Simulation summary

- one N atom replacing one O atom in amorphous In-Ga oxide (In:Ga atomic ratio 1:5), at an O site originally bonded to Ga at 1.84 Å, Ga at 1.84 Å, Ga at 1.92 Å, Fermi level at the conduction band minimum, against ½N2 and ½O2: r²SCAN (remark: a learned potential made the glass; not checked against measurements, and a related check on crystals missed; one site in one model) charged-state formation energy (q = -1) 3.34 eV
- O vacancy with added H near the interface of Al2O3 on GaN(0001), 0.8 Å into the amorphous Al2O3 from interface 1, the Ga face, (0001), of GaN against Al2O3: HISS (remark: one site in one model; shallow levels aren't counted; the passivant doesn't stay bonded at the defect; includes a wider rearrangement of the stack; its depth differs with its charge) equilibrium trap charge state with the Fermi level at E_v of GaN 3 e, thermodynamically stable charge state at E_F = E_CBM in GaN 1 e
- (11-20)-plane 180° domain wall of wz-ZnO, the armchair inversion boundary, at +2% biaxial strain across the polar axis: PBEsol (remark: not checked against measurements) γ_DW 160.5 mJ/m², areal energy barrier for rigid domain-wall motion by one step 98.4 mJ/m², polarization jump across the domain wall 153.9 μC cm⁻²
- Si(100)-2×1 surface saturated with H–Si–Si–OH dimers, all oriented the same way within a row, surface Si atom (bonded to H and 2 Si, and to C of the adsorbate; 1.4 Å below the adsorbate-free surface's top heavy atom) beside reacted EtCOOH (inserted into a surface Si-Si bond), coverage 0.85 per nm²: r²SCAN+rVV10 (remark: other products may be lower) interatomic distance between bonded Si and H atoms 1.50 angstrom, length of the shortest silicon–silicon bond 2.35 angstrom, largest bond length d(Si–Si) 2.37 angstrom, bond length between surface Si and adsorbate C 1.98 angstrom
- hydroxylated anatase TiO2(001), with 4.7 terminal OH per nm², etch step *Ti + *OH + HCl(g) + H2O(g) → *Ti-Cl + H2O(g) + H2O(g) (HCl turning OH into H2O, with H2O as the proton's relay), 1.28 nm² cell: r²SCAN+rVV10 length of the newly formed Ti-Cl bond in the product 2.30 angstrom
- zinc-blende GaAs (F-43m), Zn on Ga's site, charge -1, no free-carrier scattering, 1e20 defects/cm³: HSE06 (partly with r²SCAN force constants) + T-matrix and Boltzmann transport (remark: the same calculation in r2SCAN missed its lab check on dopants that give free carriers; the defect's scattering is probably a little low; the change in the bonds probably reaches beyond the atoms calculated) phononic thermal conductivity k_ph at 200 K 62.8 W/mK, phononic thermal conductivity k_ph at 400 K 30.1 W/mK, phononic thermal conductivity k_ph at 600 K 19.3 W/mK
- diamond-cubic Ge (No. 227), As in an interstitial position (As(i)): r²SCAN with HSE06 band edges (remark: an unsure finite-size correction; a lower state may be missing; a charge may not be stable; this method missed its lab check on levels) E_ZPL (hole capture, initial charge -1) 0.38 eV, d_FC (hole capture, initial charge state -1) 0.12 eV, average vibrational quantum for hole capture by a center of charge -1 24 meV, lower bound to the Huang-Rhys S factor for hole capture at a centre in charge state -1 5.0, classical energy barrier for hole capture by multiphonon emission at charge -1 0.14 eV, luminescence band width at 300 K for capture of a hole by the defect with charge -1 0.19 eV
- Ta (No. 229), Ru diffusing interstitially: r²SCAN Q_B(Ru, TS) from Bader charge analysis -1.48 e, m_Ru at the TS 0.0 μB, relaxation volume at the saddle point 22.5 Å3, d_min(Ru-Ta) at the TS 2.29 angstrom
- CH3C(CH2)O on Ru(10-15): r²SCAN+rVV10//rev-vdW-DF2 (remark: the same calculation in rev-vdW-DF2 missed its lab check) energy of formation from CH4(g), H2O(g) and H2(g) 1.40 eV
- an O dangling bond (backed by one Ge) with added H near the interface of GeO2 on Ge(001) (model 2), 4.3 Å into the amorphous GeO2 from interface 2: HSE06 (remark: one site in one model) total spin magnetisation in charge state 0 0.00 μB
- Xe + Cs system (two neutral atoms in free space), lowest electronic state found, spin-unrestricted: scalar-relativistic r²SCAN expectation value of the S² operator with the atoms 0.8 Å apart 8.77, expectation value of the S² operator with the atoms 0.9 Å apart 2.02, expectation value of the S² operator with the atoms 1 Å apart 3.75, expectation value of the S² operator with the atoms 1.1 Å apart 3.75, expectation value of the S² operator with the atoms 1.2 Å apart 0.75, expectation value of the S² operator with the atoms 1.3 Å apart 3.76
- amorphous oxide with a metal composition of In:Ga:Zn = 2:1:2, Zn atom (bonded to 4 O; 3.98 Å from the defect) at an O vacancy holding one H (charge +1; as H on metal; the missing O was bonded to 1 In, 1 Ga and 1 Zn; nearest metals Ga at 1.6 Å, Zn at 2.0 Å, In at 2.4 Å, Zn at 3.5 Å and Zn at 3.7 Å): r²SCAN (remark: not checked against measurements; a learned potential made the glass; without the cell's charged background, about 0.2 eV higher per unit of positive charge; with the core hole its sign may differ) initial-state Zn 1s core-level binding energy shift relative to the Zn average in the defect-free film 0.14 eV, initial-state ΔBE(Zn 1s) vs. the same atom without the defect 0.13 eV
- gas-phase reaction Ga(NH2)2(NMe2) → Ga(NH2)(NMe2) + NH2: CCSD(T)//PBE0-D3(BJ) (remark: not checked against measurements) bond dissociation enthalpy at 298 K 377.4 kJ mol⁻¹
- pristine Cu(111), reaction Hf(NMe2)4 → Hf(NMe2)3* + NMe2* (Hf(NMe2)4 = tetrakis(dimethylamido)hafnium) at a full inhibitor layer of butylphosphonic acid (bound by BuPO3H2 → PC4H10O3* + ½ H2; 5.4 per nm²), 1.48 nm² cell, gas at 10 Pa: transition-state theory on r²SCAN+rVV10 (remark: not checked against measurements; a surface atom is drawn up, over an unknown barrier; from a constrained structure, not a true saddle; its electronic state is in doubt; the final products' energy is unknown; with estimated vibrations) log10 of the net turnover frequency in s⁻¹ at 150 °C, neglecting competing reactions -50.2, log10 of the net turnover frequency in s⁻¹ at 250 °C, neglecting competing reactions -41.6, log10 of the net turnover frequency in s⁻¹ at 350 °C, neglecting competing reactions -35.8
- CH3CHCH* dissociation to CH3CCH* + H* on the CoSi(100) surface exposing both Co and Si: r²SCAN+rVV10//rev-vdW-DF2 (remark: the same calculation in rev-vdW-DF2 missed its lab check; a much lower path may exist; the slab's lower magnetic state isn't used) forward barrier E_a,fwd, referenced to the adsorbed reactant 1.30 eV
- Ga2O3 in the amorphous phase, O atom (bonded to 3 Ga at 1.86 to 1.91 Å), defect-free, quenched sample 1: r²SCAN (remark: such values missed their lab check; a learned potential made the glass) C_Q (e²qQ/h) of ¹⁷O 4.42 MHz, quadrupolar asymmetry 0.19
- the gas-phase dissociation WF3(NH2) → WF2(NH2) + F: r²SCAN-D4//ωB97X-D3(BJ) (remark: not checked against measurements; a ground state's spin is unsure) 0 K bond dissociation energy 5.30 eV
- gaseous GeMe2Cl2, name: dichlorodimethylgermane: binary-encounter-Bethe (BEB) theory on Hartree-Fock orbitals with an ωB97M-V threshold (remark: not checked against measurements) electron-impact total ionization cross section (TICS) at 12 eV 0.164 Å², electron-impact total ionization cross section (TICS) at 15 eV 1.57 Å², electron-impact total ionization cross section (TICS) at 20 eV 5.09 Å², electron-impact total ionization cross section (TICS) at 30 eV 10.1 Å², electron-impact total ionization cross section (TICS) at 50 eV 14.1 Å², electron-impact total ionization cross section (TICS) at 70 eV 14.8 Å²
- the reactant complex of the gas-phase ligand exchange SiH3N(CH3)2 + BH3 → SiH4 + BH2N(CH3)2, singlet: r²SCAN-D4//ωB97X-D3(BJ) (remark: not checked against measurements) ΔH(298 K) relative to separated reactants -136.5 kJ mol⁻¹
- BF3 adsorbed at the bare TiN(111) surface terminated by Ti atoms, coverage 1.08 per nm², intact: vdW-DF2 shortest adsorbate–surface B–Ti distance 2.49 angstrom
- AlCpI2 adsorbed on Al-terminated γ-TiAl(110): optB88-vdW//rev-vdW-DF2 (remark: the same calculation in rev-vdW-DF2 missed its lab check on binding energies; some starts fell apart, so it may be short-lived) harmonic Gibbs free energy of adsorption at 10 Pa and 200 °C -0.59 eV, harmonic Gibbs free energy of adsorption at 10 Pa and 300 °C -0.32 eV, harmonic Gibbs free energy of adsorption at 10 Pa and 400 °C -0.04 eV
- prereaction complex for gas-phase formation of WO(HCOO)Cl3 and HCl from WOCl4 and HCOOH by protonolysis, singlet: PW6B95-D3(BJ)//ωB97X-D3(BJ) (remark: not checked against measurements) ΔH(298 K) relative to separated reactants -65.2 kJ mol⁻¹
- C on Si's site near the interface of SiO2 on the polar faces of 4H-SiC, 0.8 Å into the 4H-SiC from interface 1, the Si face, (0001), of 4H-SiC against SiO2, at a site bonded to 3 C + 1 O: HSE06 (remark: one site in one model) total spin magnetisation in charge state +2 0.00 μB, d(C–C), shortest bond of the C atom, q = +2 1.276 angstrom, Q(C) from IAO analysis, charge state +2 -0.36 e
- gaseous SiMe3(OtBu), name: (tert-butoxy)trimethylsilane: ωB97M-V//ωB97X-D3(BJ) (remark: not checked against measurements) vertical ionization potential 9.51 eV, adiabatic IP 8.99 eV